Calculated properties

- hafnium oxide HfO₂ in Pca2₁, No. 29, (Ti_Hf–V_O) defect complex, charge +1, spin 1/2, on the O site with 4 Hf at a mean 2.18 Å, about C1 symmetry, nucleus: Hf with 7 O at 2.03 to 2.26 Å, 3.36 Å from the atom with the most spin: PBEsol on HSE06 geometries (remark: hardly checked against measurements for such a metal; the electron may be partly the host's own; the isotropic part lacks core polarization) ¹⁷⁷Hf isotropic hyperfine parameter a_iso 14.1 MHz, ¹⁷⁷Hf anisotropic hyperfine parameter b (A∥ = a + 2b) -0.36 MHz